{"formula": "K2O(110)/BP(110)", "xc": "r2SCAN+rVV10", "work of separation [J m⁻²]": 0.99, "shortest nearest-neighbour distance across the interface [Å]": 1.62, "interface dipole [eV]": -4.91}
{"formula": "Sc0.6Si0.4O1.03N0.44 gate dielectric on Si", "xc": "dielectric-dependent PBE0", "remark": "a learned potential made the glass; this method failed its lab check", "computed gate dielectric bandgap [eV]": 5.289}
{"formula": "interface of AlxGa1−xN (x = 0.875) with AlxGa1−xN (x = 0.5625), pseudomorphic on AlN(0001)", "xc": "HSE06+SOC", "conduction-band edge of Al0.5625Ga0.4375N above that of Al0.875Ga0.125N [eV]": -0.487, "computed energy gap of Al0.875Ga0.125N [eV]": 5.327, "computed energy gap of Al0.5625Ga0.4375N [eV]": 4.539}
{"formula": "Cu3Au(110)/rhombohedral LaAlO3(11-20)", "xc": "r2SCAN+rVV10", "remark": "this method failed a lab check: work of separation", "work of separation [J m⁻²]": 1.60}